Calculated properties

At the BEEF-vdW on rescaled rev-vdW-DF2 geometries level, In in place of one Si atom 4.5 Å below the Mo/Si-terminated tetragonal MoSi2(110) surface (remark: the same calculation in rev-vdW-DF2 missed its lab check on pure metals) shows a substitution energy (In taken from gaseous InH3 minus 3/2 H2, Si returned to solid Si) of 0.53 eV.
According to r²SCAN on HSE06 geometries, an Ir_Si center in alpha-quartz SiO₂ (charge -2, spin 1/2, about C1 symmetry, nucleus: O with 1 Si at 1.58 Å and 1 Ir at 1.99 Å, 1.99 Å from the atom with the most spin) (remark: in a test radical the isotropic part was over 25% off the all-electron value) has an isotropic ¹⁷O hyperfine coupling a of -5.12 MHz and an axial ¹⁷O hyperfine coupling b (A∥ = a + 2b) of -14.9 MHz.
At the PBEsol ΔSCF on r²SCAN+rVV10 geometries level, a surface Ge atom (bonded to 3 Ge, and to N of the adsorbate; 0.5 Å below the adsorbate-free surface's top heavy atom) beside intact adsorbed trisilylamine on clean Ge(100)-p(2×2) with buckled dimers (surface coverage 0.78 nm⁻²) (remark: its lab check passed, but had no case like this; a 3p hole stands in for the 3d one; at best metastable, as a reacted form is lower) shows a core-level Ge 3d5/2 binding energy (from the vacuum level of the adsorbate-free surface, calibrated to one measured line) of 34.22 eV and a core-level Ge 3d5/2 binding-energy shift (relative to the substrate's own line) of 0.40 eV.
At the PBEsol on HSE06 geometries level, the Au_Si–Sb_Si complex in diamond cubic Si (Fd3̄m) (charge -1, spin 1/2, about Cs symmetry, nucleus: Sb with 3 Si at 2.53 Å and 1 Au at 2.64 Å, part of the defect, 2.64 Å from the atom with the most spin) (remark: the isotropic part lacks core polarization; in a test radical the isotropic part was over 25% off the all-electron value) shows an isotropic ¹²¹Sb hyperfine coupling a of -61.3 MHz and an axial ¹²¹Sb hyperfine coupling b (A∥ = a + 2b) of -1.83 MHz.
According to r²SCAN with half a core hole, an O atom (neighbours Zn at 1.98 Å (which has 4 O), Zn at 2.00 Å (4 O), In at 2.15 Å (5 O), In at 2.25 Å (6 O); 2.56 Å from the defect) at an O vacancy (charge 0; the missing O was bonded to 1 In and 2 Zn; nearest metals Zn at 1.6 Å, Zn at 1.6 Å, In at 2.1 Å, Zn at 2.8 Å and In at 3.0 Å) in amorphous In-Ga-Zn oxide (In:Ga:Zn = 1:1:2) (remark: such values missed their lab check; a learned potential made the glass) has a shift of the onset of the O K-edge absorption (relative to the same atom without the defect) of -0.88 eV and a shift of the centroid of the O K-edge absorption (relative to the same atom without the defect) of -0.27 eV.
At the r2SCAN meta-GGA level, an O atom (bonded to 3 Ga; to 2 Ga without the defect; 2.78 Å from the defect) at an O vacancy holding one H (charge -1; as H on metal; the missing O was bonded to 2 Ga and 1 Zn; nearest metals Zn at 1.7 Å, Ga at 1.7 Å, Ga at 2.1 Å, Zn at 3.4 Å and Ga at 3.5 Å) in amorphous Ga-Zn oxide (Ga:Zn = 1:1) (remark: such values missed their lab check; a learned potential made the glass; metals trap two of the electrons) shows a quadrupole coupling C_Q of ¹⁷O of 5.71 MHz and a field-gradient asymmetry η of 0.37.
According to ωB97X-D3(BJ), the transition state of the gas-phase ligand exchange SiH2I2 + Al(N(CH3)2)3 → SiHI2N(CH3)2 + AlH(N(CH3)2)2 (singlet-state reaction) has a Si-H distance (breaking bond) of 1.49 Å, a Si-H Mayer bond order (breaking bond) of 0.77, a Al-N distance (breaking bond) of 1.83 Å, a Al-N Mayer bond order (breaking bond) of 0.91, a Si-N distance (forming bond) of 2.59 Å and a Si-N Mayer bond order (forming bond) of 0.21.
According to r²SCAN+rVV10, initially bare W(100), after adsorbing 30.0 F per nm² (0.80 nm² cell) (remark: a rebuilt layer, which a real surface needn't reach; r2SCAN+rVV10's magnetism here may be an artefact) has a mean Bader charge before the modification (surface W bonded to 1 F of the added atoms) of 0.06 e, a mean Bader charge after the modification (surface W bonded to 1 F of the added atoms) of 0.31 e, a mean length of the intact back bonds to W before the modification (surface W bonded to 1 F of the added atoms) of 2.716 Å and a mean length of the intact back bonds to W after the modification (surface W bonded to 1 F of the added atoms) of 2.751 Å.
At the PBEsol on r²SCAN geometries level, an extra Rh atom in amorphous SiO2 with one OH group to six Si (Fermi level at mid-gap) (remark: not checked against measurements; the glass is a bond-switching model) shows a most stable charge state of 0.00 e.
At the r2SCAN meta-GGA level, the Al_Y–Zr_Y complex in bixbyite Y₂O₃ (charge +2, C1 symmetry, local vibrational mode: the only one found about its light atoms, mainly a stretch of O-Al) (remark: its lab check passed, but had no case like this; may lie within the host's longitudinal optical band) shows a harmonic wavenumber of 626 cm-1.
According to r²SCAN-D4//ωB97X-D3(BJ), the silylation channel of the gas-phase SiH₂I₂ + Si₂Cl₆ reaction leading to SiH₂ISiCl₃ + SiCl₃I (remark: not checked against measurements; a lower saddle may exist) has an activation enthalpy at 298 K (from separated reactants, singlet path) of 289.4 kJ/mol.
According to r2SCAN meta-GGA, a Ga atom (bonded to 4 O; 3.77 Å from the defect) at an O vacancy (charge 0; the missing O was bonded to 2 In and 1 Ga; nearest metals Zn at 1.5 Å, Ga at 1.8 Å, In at 2.2 Å, In at 2.4 Å and In at 3.7 Å) in amorphous In-Ga-Zn oxide (In:Ga:Zn = 1:2:1) (remark: such values missed their lab check; a learned potential made the glass; the sign means little, as η is near 1) has a quadrupole coupling C_Q of ⁷¹Ga of -10.7 MHz and a field-gradient asymmetry η of 0.91.
According to r²SCAN on HSE06 geometries, the Ga_Al–Cuᵢ complex in α-Al₂O₃ (R3̄c) (charge +2, spin 1/2, about C1 symmetry, nucleus: O with 1 Cu at 1.91 Å and 4 Al at 1.91 to 2.09 Å, 1.91 Å from the atom with the most spin) has a quadrupole coupling eQVzz/h of ¹⁷O of 2.64 MHz and a net spin on the atom (in its Voronoi cell) of 0.102 electrons.
According to GGA-PBEsol, the band of the O-H stretch of hydrogen-bonded OH bonded to Ga and In (one mode per cell) at the reacting site before the step O-H* + HfCl4 → O-HfCl3* + HCl on amorphous InGaZnO4 with 6.9 OH per nm² (1.2 nm² cell) (remark: not checked against measurements; one small patch, and a learned potential made the glass; rough, from few k-points) has an infrared intensity (per cell, summed over both in-plane directions) of 2200 km/mol.
According to ωB97M-V/C-PCM//B3LYP-D4, the breaking of the Ge-O bond in a cluster model of GeO₂, Ge(OH)₃-OGe(OH)₃, on reaction with H₃PO₄ in the aqueous phase (microsolvated by 4 extra waters, 1 mol/L etchant, associative route) (remark: this method missed its lab check; the change with temperature is unreliable) has a log10 of the Eyring rate per bond in s⁻¹ (80 °C, 1 mol/L of etchant) of 4.6 and a log10 of the Eyring rate per bond in s⁻¹ (160 °C, 1 mol/L of etchant) of 3.7.
At the HSE06 ΔSCF level, an O atom (bonded to 1 Ga at 2.05 Å, 2 Zn at 2.05 to 2.13 Å and 1 In at 2.09 Å; 2.9 Å from the defect's centre; 6.2 Å into the amorphous InGaZnO4 from the interface) at an O vacancy with added F (charge +1; 3.5 Å into the amorphous InGaZnO4 from the interface) in a stack of amorphous InGaZnO₄ with an amorphous SiO₂ overlayer (model #2) (remark: atoms' shifts narrowly missed their lab check; one small model of the interface) shows a core-level O 1s binding-energy shift (relative to the mean line inside the amorphous InGaZnO4 without the defect) of 0.09 eV.
At the r²SCAN+rVV10 level, Mn on Ge's site in cristobalite-like GeSe2 (I-42d) shows a Bader charge of the Mn atom (defect charge +1) of 1.04 e, a Bader charge of the Mn atom (defect charge 0) of 1.08 e, a Bader charge of the Mn atom (defect charge -1) of 1.10 e and a Bader charge of the Mn atom (defect charge -2) of 1.08 e.
At the harmonic transition-state theory on optB88-vdW//rev-vdW-DF2 level, the reaction Ti(cyclo[CCHCHCHCH])(CH3)2(Cp)* → Ti(CH3)2(Cp)* + cyclo[CCHCHCHCH]* on Si/Ti-terminated C54-TiSi2(131) (axes a < b < c) (remark: the same calculation in rev-vdW-DF2 missed its lab check on barriers) shows a log10 of the backward rate constant in s⁻¹ (300 °C, per site at unit coverages) of -10.9.
According to harmonic transition-state theory on RPBE//rev-vdW-DF2, the surface dissociation step CO(ad) → C(ad) + O(ad) on HfN(100), Hf/N termination (remark: the barrier may be too low, as DFT didn't follow the whole path) has a log10 of the forward rate constant in s⁻¹ (200 °C) of -1.4, a log10 of the forward rate constant in s⁻¹ (300 °C) of 0.9, a log10 of the forward rate constant in s⁻¹ (400 °C) of 2.4, a log10 of the backward rate constant in s⁻¹ (300 °C, per site at unit coverages) of 0.6 and a log10 of the reaction probability per collision from the gas (300 °C) of -7.6.
At the HSE06 ΔSCF on r²SCAN geometries level, a Zn atom (neighbours O at 1.89, 1.97 and 2.12 Å; H at 1.62 Å; nearest metal Zn at 2.77 Å; 1.62 Å from the defect) at interstitial H (charge -1; as H on metal; nearest metals Zn at 1.6 Å, Zn at 1.8 Å, Zn at 3.0 Å, Zn at 3.0 Å and Zn at 3.2 Å) in amorphous Ga-Zn oxide (Ga:Zn = 1:5) (remark: not checked against measurements; a learned potential made the glass; usually not the lowest form at this charge; without the cell's charged background, about 0.2 eV higher per unit of positive charge) shows a core-level Zn 2p binding-energy shift (relative to its element's mean in the defect-free film) of -0.01 eV.
At the r²SCAN with HSE06 band edges + a polaron self-interaction correction level, a Ba_Al center in YAG (Y₃Al₅O₁₂) (Ia3̄d) (Wyckoff position 24d, coordinated by 4 O at an average distance of 1.77 Å) (remark: a lower state may be missing; a charge may not be stable; this method missed its lab check on levels) shows a zero phonon line (electron capture at charge 0) of 4.06 eV, a relaxation energy (electron capture at charge 0) of 1.43 eV, a mean phonon energy (electron capture at charge 0) of 68 meV, a lower bound on the Huang Rhys factor (electron capture at charge 0) of 20.9, a classical barrier to nonradiative capture (electron capture at charge 0) of 1.21 eV and an emission width at 300 K (electron capture at charge 0) of 0.79 eV.
At the harmonic transition-state theory on RPBE//rev-vdW-DF2 level, the reaction SiH₂I₂* → SiH₂I* + I* on Si-terminated CoSi₂(111) precovered with 4.0 (Cp) per nm² (periodic surface cell of 1.49 square nanometres) (remark: the layer has a lower arrangement that the search missed; a lower path may have been missed; no saddle, and the path may rise further) shows a log10 of the reaction probability per collision from the gas (300 °C, if the layer doesn't block it) of -24.5.
According to HISS, near-interfacial Si-site C in the SiO₂/4H-SiC(11̄00) system (0.3 Å into 4H-SiC from interface 2, site bonded to 3 C + 1 O) (remark: one site in one model; a metastable level in HSE06; the same calculation in HSE06 missed its lab check) has a transition level above valence band of 4H-SiC (+1/0) of 0.57 eV.
At the r²SCAN with HSE06 band edges level, a Fe_Ge center in zinc blende Ge₀.₅Si₀.₅ (remark: this method missed its lab check on levels) shows a zero phonon line (hole capture at charge -1) of 0.58 eV.
At the HSE06 on r²SCAN geometries level, an O atom (bonded to 4 In; 4.00 Å from the defect) at an O vacancy holding one H (charge +1; as H on metal; the missing O was bonded to 3 In and 1 Zn; nearest metals In at 2.3 Å, In at 2.4 Å, In at 2.4 Å, Zn at 2.7 Å and In at 2.9 Å) in amorphous indium-zinc oxide (2:1 In:Zn) (remark: such values missed their lab check; a learned potential made the glass; the structure isn't a minimum in HSE06; includes a lasting rearrangement of the glass) shows a quadrupole coupling C_Q of ¹⁷O of -3.75 MHz.
According to HSE06 hybrid DFT, Ti on Ga's site next to a vacancy of Ga in beta-Ga2O3 (C2/m) (charge +1, spin 1/2, on the Ga site with 4 O at a mean 1.84 Å and the Ga site with 4 O at a mean 1.84 Å, about C2 symmetry, nucleus: O with 2 Ga at 1.87 to 2.03 Å and 1 Ti at 2.05 Å, 3.15 Å from the atom with the most spin, mean of 2 alike) (remark: the ground state is unsure; may be spin-contaminated) has an isotropic ¹⁷O hyperfine coupling a of 55.1 MHz, an axial ¹⁷O hyperfine coupling b (A∥ = a + 2b) of 81.1 MHz, a quadrupole coupling eQVzz/h of ¹⁷O of -5.97 MHz, a field-gradient asymmetry η of 0.82, a net spin on the atom (in its Voronoi cell) of -0.501 electrons and a net s spin on the atom (in its PAW sphere) of -0.010 electrons.
At the HSE06 hybrid DFT level, the In_Hf–Lu_Hf complex in monoclinic HfO₂ (P2₁/c) (M_tot = 0 μ_B at q = 0, M_tot = 1 μ_B at q = -1) (remark: one charge is never the lowest (negative U); one vibration describes it poorly; such values missed their lab check) shows an effective phonon energy (charge 0, along the 0/-1 configuration coordinate) of 77 meV, a Huang Rhys factor (charge -1, from the geometry of charge 0) of 140 and an effective phonon energy (charge -1, along the 0/-1 configuration coordinate) of 28 meV.
At the r²SCAN+rVV10 level, a parallel bilayer of MgBr2 in AbC CaB stacking (atomic planes listed from the bottom, A/B/C for anions and a/b/c for cations) (remark: not checked against measurements) shows an energy relative to AbC AbC stacking of 51.21 meV per unit cell and an interlayer spacing between the facing atomic planes of 3.905 Å.
According to rev-vdW-DF2, Si2Cl6 adsorbed on Ni/Si-terminated NiSi(111) precovered with 5.2 Cl per nm² (1.16 nm² cell) has a Cl-Si bond length within the adsorbate of 2.05 Å and a Si-Si bond length within the adsorbate of 2.34 Å.
According to RPBE on rescaled r²SCAN geometries, the Cu-Cu pair (Cu on Mo's site) in Mo (Im-3m) (108-site supercell, 4.44 Å apart, on lattice sites 4.46 Å apart, sharing 2 host neighbours) (remark: the same calculation in r2SCAN missed its lab check on indium's pairs in Cu and Ag) has a binding energy (positive if they attract) of 0.004 eV.
According to ωB97M-V without VV10//ωB97X-D3(BJ), gaseous AsH(OiPr)2 (name: diisopropoxyarsine) has a dipole moment of 0.54 D.
According to collision-limit rate theory on r²SCAN-D4//ωB97X-D3(BJ), the gas-phase ligand exchange Ti(CH3)Cl3 + AlH(CH3)2 → TiH(CH3)Cl2 + Al(CH3)2Cl (remark: not checked against measurements; no saddle was found, and the real rate may be far lower) has a log10 of an upper bound on the rate constant in cm³ molecule⁻¹ s⁻¹ (100 °C, high-pressure limit) of -12.3, a log10 of an upper bound on the rate constant in cm³ molecule⁻¹ s⁻¹ (200 °C, high-pressure limit) of -11.5, a log10 of an upper bound on the rate constant in cm³ molecule⁻¹ s⁻¹ (300 °C, high-pressure limit) of -11.0 and a log10 of an upper bound on the rate constant in cm³ molecule⁻¹ s⁻¹ (400 °C, high-pressure limit) of -10.6.